Computed values

zinc-blende GeSi (F-43m), Ni on Si's site; r²SCAN with HSE06 band edges (remark: further charges may be stable); unpaired electrons (charge -1): 1
silver tantalum sulfide (AgTaS3) (No. 63), Ta(Ag); r²SCAN with HSE06 band edges (remark: further charges may be stable); unpaired electrons (charge +1): 1
Ca2BiF (P21/c), La on Ca's site, site 4e at 0.36 0.51 0.22; r²SCAN+rVV10 with HSE06 band edges; unpaired electrons (charge +1): 0.00; unpaired electrons (charge 0): 1
strontium indium selenide (SrIn2Se4) (No. 70), Sn(In), 32h position, fractional coordinates 0.12, 0.25, 0.49; r²SCAN+rVV10 with HSE06 band edges; unpaired electrons (charge +1): 0.00; unpaired electrons (charge 0): 1; unpaired electrons (charge -1): 0.00
C3H4BN2Cl3 (No. 2), V(H), 2i Wyckoff site with reduced coordinates (0.45, 0.73, 0.86); r²SCAN+rVV10 with HSE06 band edges (remark: further charges may be stable); unpaired electrons (charge +1): 0.00; unpaired electrons (charge 0): 1; unpaired electrons (charge -1): 0.00
Ga2Ag2SeS3 (No. 5), V(S), 4c lattice site at (0.25, 0.23, 0.29) in reduced coordinates; r²SCAN with HSE06 band edges; unpaired electrons (charge +2): 0.00; unpaired electrons (charge 0): 0.00; unpaired electrons (charge -1): 1
TaMgLaSrO6 (No. 7), Zr(La); r²SCAN with HSE06 band edges; unpaired electrons (charge +1): 0.00; unpaired electrons (charge 0): 1; unpaired electrons (charge -1): 0.00
Mo2SeS3 (P3m1), N on S's site, site 1b at 1/3 2/3 0.88; r²SCAN+rVV10 with HSE06 band edges; unpaired electrons (charge 0): 1; unpaired electrons (charge -1): 0.00
SrMgB2O5 (P21/c), N on O's site, site 4e at 0.28 0.08 0.55; r²SCAN with HSE06 band edges; unpaired electrons (charge +1): 0.00; unpaired electrons (charge 0): 1; unpaired electrons (charge -1): 0.00
perovskite SnCaO3, vanadium substituting for Sn; r²SCAN with HSE06 band edges; unpaired electrons (charge +1): 0.00; unpaired electrons (charge 0): 1; unpaired electrons (charge -1): 2
changchengite (IrBiS), As(S); r²SCAN with HSE06 band edges; unpaired electrons (charge 0): 1; unpaired electrons (charge -1): 0.00
Y3InO6 (R-3), In vacancy, site 3b at 0 0 0.5; r²SCAN with HSE06 band edges; unpaired electrons (charge -2): 1; unpaired electrons (charge -3): 0.00
BeZnSi2N4 (No. 82), V(N); r²SCAN with HSE06 band edges (remark: further charges may be stable); unpaired electrons (charge +3): 0.00; unpaired electrons (charge +1): 0.00; unpaired electrons (charge 0): 1; unpaired electrons (charge -1): 0.00
barium aluminum arsenide (Ba3Al3As5) (No. 167), V(Al), site multiplicity 18, Wyckoff letter e, coordinates 0.27 0 0.25; r²SCAN+rVV10 with HSE06 band edges (remark: further charges may be stable); unpaired electrons (charge +2): 1; unpaired electrons (charge +1): 0.00; unpaired electrons (charge -1): 0.00; unpaired electrons (charge -3): 0.00
ZnBeGe2N4 (I-4), C on N's site; r²SCAN with HSE06 band edges (remark: further charges may be stable); unpaired electrons (charge 0): 1; unpaired electrons (charge -1): 0.00
SiB3 (Imma), Al on Si's site, site 8h at 0 0.15 0.0; r²SCAN with HSE06 band edges (remark: further charges may be stable); unpaired electrons (charge 0): 1; unpaired electrons (charge -1): 0.00